crystal & symmetry & system & method & remark & result & experimental value \\
\hline
CaTi$_2$In$_2$Ga$_2$ & Imm2, No. 44 & - & HSE06 & - & B$_0$ 80 GPa & - \\
TaIr8 & I4/mmm & - & r2SCAN & - & lattice constant a 8.235 Å; c-axis length 3.877 Å; ρ 21.71 g/cm³; mean nearest-neighbor separation 2.727 Å; shortest nearest-neighbor distance 2.712 Å & - \\
Hf$_3$PtS$_4$Te$_4$ & P2/m, No. 10 & neutral S self-interstitial (S$_\text{i}$), 24-atom supercell & OFR2 & - & density of states within about 0.4 eV of the Fermi energy 0.262 states/eV per atom & - \\
Fe2Pd6Ag & C2/m & - & EAM (force field) & without LO-TO splitting & highest phonon wavenumber at q = 0 (without LO–TO splitting) 218 1/cm & - \\
LaNb$_2$Al$_4$ & I4/mmm, No. 139 & (1 0 0)-oriented surface, d$_{slab}$ = 14.0 Å & SG4 & - & density of states within about 0.2 eV of the Fermi energy 0.732 states/eV per atom & - \\
Ca$_3$Y & P4/nmm, No. 129 & - & WC & - & calculated E$_g$ 0.00 eV & - \\
In$_{15}$Ga$_9$Te$_{12}$AsSe$_{11}$ & P31m, No. 157 & - & r2SCAN+rVV10 & doubtful: the moment doesn't fit the electron count, so bands are partly filled on this k-mesh & max. atomic spin moment m$_s$ 0.124 μB & - \\
La2Pt3Zn4In & P-4m2 & neutral Pt-on-Zn antisite (site 2 of 3), 30-atom cell & PBEsol & - & density of states within about 0.4 eV of the Fermi energy 0.518 states/eV per atom & - \\
ScSbO$_4$ & P2$_1$/c, No. 14 & - & PBEsol & - & transverse elastic wave velocity in the polycrystal 4.202 km/s; θ$_D$ from elastic constants 611.6 K & - \\
Ta$_2$RhC & R$\bar{3}$m, No. 166 & Mo substitutional on Ta (Mo$_\text{Ta}$), 1 out of 14 & HSE12 & - & density of states within about 0.4 eV of the Fermi energy 0.347 states/eV per atom & - \\
Sn$_4$S$_6$SeTe & Cm, No. 8 & Sb substitutional on Sn (Sb$_\text{Sn}$) (next to 5 S and 1 Te), 1 out of 8 & AM05 & doubtful: it includes the strain energy of another functional's geometry & ΔE$_{sub}$ 0.76 eV & - \\
RhGeTe & Pbca & - & AM05+SOC & doubtful: it includes the strain energy of another functional's geometry & ΔE$_f$ -0.51 eV atom⁻¹ & - \\
HfVS$_2$Se$_2$ & - & neutral vacant Hf site (Va$_\text{Hf}$) in a sheet, supercell size: 36 atoms, reference: pure elements & LDA & doubtful: it includes the strain energy of another functional's geometry & formation enthalpy 5.86 eV & - \\
ZrTiGeSi$_3$ & C222$_1$, No. 20 & neutral vacant Zr site (Va$_\text{Zr}$), 36-atom supercell & HSEsol & - & density of states within about 0.4 eV of the Fermi energy 0.337 states/eV per atom & - \\
LaNi$_2$Ga$_5$ & Immm, No. 71 & - & PET-OMat-S (machine-learned potential) & - & θ$_D$ from elastic constants 315.0 K & - \\
Co3Ni & R-3m & (11-20) surface, 3.7 Å film & HSE03 & - & WF 4.04 eV & - \\
NaCd$_2$GaO$_4$ & I$\bar{4}$2m, No. 121 & neutral vacant Na site (Va$_\text{Na}$), supercell size: 40 atoms, reference: pure elements & optPBE-vdW & doubtful: it includes the strain energy of another functional's geometry & formation enthalpy 4.29 eV & - \\
Rb$_2$ScAgF$_6$ & Fm$\bar{3}$m, No. 225 & - & r2SCAN & - & lattice constant a 8.822 Å & - \\
Ru2NiCuAl2 & P4mm & neutral Ni-on-Al antisite (8-fold site), 24-atom cell & mBEEF & - & density of states within about 0.4 eV of the Fermi energy 0.820 states/eV per atom & - \\
RhCu5 & C2/m & (010) surface, 5.4 Å film & HSE06 & - & calculated E$_g$ 0.00 eV & - \\
Mn$_4$N & Pm$\bar{3}$m, No. 221 & - & vdW-DF-cx & doubtful & density of states within about 0.4 eV of the Fermi energy 0.954 states/eV per atom; spin polarization ratio near the Fermi energy 43.01 %; max. atomic spin moment m$_s$ 3.040 μB & ordered moment = 3.8 μB (for Mn, 1a site) \\
ZrRhAs & F-43m & (110) surface, 4.3 Å film & PBEsol & - & E$_{vac}$ − E$_{CBM}$ 3.64 eV & - \\
Cd$_3$Zn$_3$S$_4$Se$_2$ & C2, No. 5 & (1 0 0)-oriented surface, d$_{slab}$ = 18.1 Å & PBEsol & - & surface energy 0.39 J/m² & - \\
TlCu$_3$Se$_2$ & - & (100)-oriented film, around 14 angstroms thick, outermost selenium swapped out for tellurium & HSE12s & - & calculated E$_g$ 0.00 eV & - \\
IrNi2Sb6 & P-31m & - & SevenNet-l3i5 (machine-learned potential) & doubtful: it relaxed to a cell whose proportions differ from the given one's by over 8% & ΔE$_f$ -0.26 eV atom⁻¹ & - \\
ZrTe & P$\bar{6}$m2, No. 187 & Cl substitutional on Te (Cl$_\text{Te}$), 1 out of 18 & PET-MAD-S 1.6 (machine-learned potential) & - & ΔE$_{sub}$ 0.63 eV & - \\
MgYAu$_2$ & Fm$\bar{3}$m, No. 225 & Cd substitutional on Mg (Cd$_\text{Mg}$), 1 out of 8 & r2SCAN & - & density of states within about 0.4 eV of the Fermi energy 0.497 states/eV per atom & - \\
HfTi$_2$C$_2$N & I4mm, No. 107 & (1 1 0)-oriented surface, d$_{slab}$ = 4.4 Å & PBEsol & - & WF 3.20 eV & - \\
Sc$_6$Ru$_5$Sn & Immm, No. 71 & (0 0 1)-oriented surface, d$_{slab}$ = 13.5 Å & r2SCAN & - & density of states within about 0.2 eV of the Fermi energy 0.688 states/eV per atom & - \\
CsPb$_2$F$_5$ & I4/mmm, No. 139 & - & r2SCAN+rVV10 & - & ΔE$_f$ -2.68 eV atom⁻¹ & - \\
Sr$_2$Ca & I4/mmm, No. 139 & (1 1 0)-oriented surface, d$_{slab}$ = 14.5 Å & HSE12 & - & density of states within about 0.2 eV of the Fermi energy 1.004 states/eV per atom & - \\
CoTi$_2$Si$_2$ & P4/mbm, No. 127 & (1 0 0)-oriented surface, d$_{slab}$ = 11.8 Å & r2SCAN & - & surface energy 2.41 J/m² & - \\